First-principles data

| Compound | Symmetry | System | Theory | Remark | Result |
|---|---|---|---|---|---|
| Sn3Se4 | C2/m | (001) surface, 6.2 Å film | r2SCAN meta-GGA | - | nearest-neighbor distance averaged over all atoms 2.646 Å; separation of the film's two opposite outermost atomic planes 4.934 Å; shortest interatomic distance 2.467 Å |
| Pd4Cu5 intermetallic | I4/mmm | - | EAM (force field) | - | B_0 145 GPa |
| barium manganese iron arsenide (BaMnFeAs2) | I-4m2 | (100) face, 7.9 Å thick | HSE03 | doubtful | total magnetic moment per atom 1.6 μ_B/atom |
| UIr2 | Fd-3m | La substituting for U, 1 in 8 | HISS | - | electronic DOS in a window of about ±0.4 eV centered on the Fermi energy 0.585 states/eV per atom; near-E_F spin polarization 15.87 %; largest local spin magnetic moment μ_spin 2.469 μB |
| K3BAs2 | C2/c | (110) face, 19.0 Å thick | DFT (PBEsol) | - | IP 2.9 eV |
| hafnium zirconium nitride (HfZr3N2) | Cmmm | neutral vacancy on the N sublattice (V_N) (site 1 of 3), supercell size: 24 atoms | r2SCAN meta-GGA | - | average outward breathing displacement of the defect's nearest neighbours 0.052 Å; largest host-atom relaxation distance 0.090 Å |
| Mg3Au2Ag2 intermetallic | R-3m | (0001) face, 6.7 Å thick | DFT (PBEsol) | - | surface energy per unit area 1.1 J m-2 |
| hafnium cobalt nickel silicide (HfCo2NiSi5) | P3m1 | Ge-for-Si substitution (Ge_Si) (site 5 of 5), substitution level 1/20 | r2SCAN meta-GGA | - | lattice constant a 3.865 Å; unit cell dimension c 9.677 Å; average distance from the dopant site to its 4 nearest neighbors 2.374 Å; relative change in volume per atom 0.574 % |
| Pd5Ag2 intermetallic | C2/c | (001) face, 7.1 Å thick | HSE06 hybrid DFT | - | electronic DOS in a window of about ±0.2 eV centered on the Fermi energy 0.709 states/eV per atom |
| tin sesquisulfide (Sn2S3) | - | neutral vacancy on the Sn sublattice (V_Sn) (6-fold site) in a sheet, supercell size: 30 atoms | r2SCAN meta-GGA | doubtful | IP 6.0 eV |
| MoWRu4Ni4 | Amm2 | - | optB88-vdW | - | average volume per atom 13 Å³ per atom |
| Sc6C2Bi3 | I4/mmm | - | DFT-LDA | - | electronic DOS in a window of about ±0.4 eV centered on the Fermi energy 0.392 states/eV per atom |
| TiAl2 intermetallic | C2/m | - | DFT (PBEsol) | doubtful: it relaxed to a cell whose proportions differ from the given one's by over 8% | electronic DOS in a window of about ±0.4 eV centered on the Fermi energy 0.482 states/eV per atom |
| MnCoSn4 intermetallic | I422 | (100) face, 12.9 Å thick | WC | - | total magnetic moment per atom 0.5 μ_B/atom |
| iridium nickel oxide (IrNiO4) | - | (001)-oriented slab, about 10 Å thick, orientation given in the ordered crystal's axes, with sulfur in place of the outermost oxygen | DFT-LDA | - | electronic DOS in a window of about ±0.2 eV centered on the Fermi energy 0.673 states/eV per atom |
| Zr3Zn3N | Fd-3m | Li substituting for Zn (6-fold site), 1 in 12 | r2SCAN meta-GGA | - | lattice constant a 12.10 Å; average distance from the dopant site to its 6 nearest neighbors 2.576 Å; relative change in volume per atom 0.387 % |
| barium tungsten nitride (BaWN3) | C2/m | (010) face, 3.9 Å thick | TASK | - | IP 2.4 eV |
| AlNbO4 | C2/c | neutral Nb vacancy, 24-atom cell | HSE06 hybrid DFT | - | calculated largest gap near E_F 1.127 eV; calculated E_gap (HOMO-LUMO) 1.083 eV; net spin magnetic moment per cell 5 μB; largest local spin magnetic moment μ_spin 0.942 μB |
| Mo3Ge2Si4 | I4/mmm | (001) face, 11.9 Å thick | DFT (PBEsol) | - | electronic DOS in a window of about ±0.2 eV centered on the Fermi energy 0.521 states/eV per atom |
| In6Ga2Bi intermetallic | C2/m | - | vdW-DF3-opt1 | doubtful | electronic DOS in a window of about ±0.2 eV centered on the Fermi energy 0.430 states/eV per atom |
| Ag2CuAl4 intermetallic | Imm2 | (010) face, 7.7 Å thick | r2SCAN meta-GGA | doubtful: the cells may differ in a second way, such as a distortion that only some of them made, so their differences needn't come from the stated change | electron work function 4.5 eV |
| Mg4IrPdIn2 | P-6m2 | - | r2SCAN meta-GGA | - | average volume per atom 20 Å³ per atom |
| Si2Se | Cmcm | nanosheet, 3L | HSEsol | - | calculated band gap E_g 0.5 eV |
| molybdenum gallium selenide (Mo3GaSe3) | P63/m | Al-for-Ga substitution (Al_Ga), substitution level 1/4 | HSE06 hybrid DFT | - | calculated E_gap (HOMO-LUMO) 0.000 eV |
| strontium calcium phosphide (Sr2CaP4) | Cc | neutral native Ca interstitial (Ca_i), supercell size: 28 atoms | HSE06 hybrid DFT | - | calculated largest gap near E_F 0.875 eV; calculated E_gap (HOMO-LUMO) 0.875 eV |
| InGeTe3 | P-31m | sheet, 4 layers | PET-OMat-S+D3(BJ) (machine-learned potential) | - | cleavage energy E_cl 0.3 J m-2 |
| barium titanium manganese oxide (Ba3Ti2MnO9) | P-3m1 | neutral Ti antisite on the Ba site (Ti_Ba) (site 1 of 2), supercell size: 45 atoms | vdW-DF2 | doubtful: the moment doesn't fit the electron count, so bands are partly filled on this k-mesh | net spin magnetic moment per cell 10.18 μB; largest local spin magnetic moment μ_spin 2.480 μB |
| CuAu5Sn4 intermetallic | I4 | (110) face, 17.8 Å thick | r2SCAN+SOC | doubtful: it includes the strain energy of another functional's geometry | surface energy per unit area 0.6 J m-2 |
| Ti2CAs | R-3m | (11-20) face, 7.9 Å thick | DFT (PBEsol) | - | electron work function 4.3 eV |
| IrAgCu2Al4 intermetallic | P3m1 | neutral Al antisite on the Cu site (Al_Cu) (13-fold site), relative to the pure elements, supercell of 32 atoms | DFT (PBEsol) | - | formation energy E_f 0.3 eV |
| Hf6CuZn5 intermetallic | Immm | (001) face, 6.9 Å thick | r2SCAN meta-GGA | - | electron work function 4.4 eV |
| MnFe2Pd4Ni5 intermetallic | P4/mmm | - | PET-OMat-S (machine-learned potential) | - | shear modulus (VRH average) 81.08 GPa; Hill-averaged Young's modulus 178.3 GPa; c11 146.2 GPa; c12 31.88 GPa; c13 45.80 GPa; c33 129.3 GPa |